Computed values

a-InGaZnO4 obtained at a quenching rate of 3 K ps⁻¹, O atom (bonded to 2 In and 2 Ga; 2.84 Å from the defect) at an O vacancy holding one H (charge -1; as H on metal; the missing O was bonded to 3 In; nearest metals In at 1.9 Å, In at 1.9 Å, In at 2.0 Å, Zn at 2.9 Å and Ga at 3.5 Å)
functional: HSE06 on r²SCAN geometries
remark: such values missed their lab check; a learned potential made the glass; metals trap two of the electrons, and in HSE06 such forms are almost never as stable as charge +1; includes a lasting rearrangement of the glass
quadrupole coupling C_Q of ¹⁷O: -3.91 MHz